Computed values

## SiH2 adsorbed on bare C54-TiSi2(001), coverage 0.64 per nm², intact
optB88-vdW results
remark: the thin slab distorts; the surface is metastable, as it has a lower form
shortest bond from adsorbate Si to surface Ti: 2.69 Å